an antiparallel bilayer of PtSe2 with its upper layer shifted 5/12 of the cell's long diagonal from AbC CbA stacking, at -2% biaxial strain, sites lettered from the bottom, anions in capitals, AbC AcB is at 1/3 / r2SCAN+rVV10 (remark: not checked against measurements) / E − E(AbC AcB): 12.34 meV per unit cell / interlayer distance between facing atomic planes: 3.136 angstrom / out-of-plane potential difference (top minus bottom, in vacuum): 46.3 mV
amorphous AlOF (a-AlOF), reaction Al* + F* + CH4(g) → Al(CH3)* + HF(g) at a top Al atom (originally bonded to 4 F and 2 O), reconstructed surface, 1.39 nm² cell / r2SCAN+rVV10 (remark: not checked against measurements; one site of one small amorphous model) / reaction energy of the ligand's uptake: 2.20 eV